Simulation summary

* CuAu-ordered GaP0.5As0.5: PBE modulus of rigidity (Hill average) 45.93 GPa, Hill-averaged Young's modulus 112.7 GPa, single-crystal elastic constant C11 138.1 GPa, single-crystal elastic constant C12 21.19 GPa, single-crystal elastic constant C13 46.67 GPa
* InCuSn2 [P-6m2]: TPSS computed electronic band gap 0.00 eV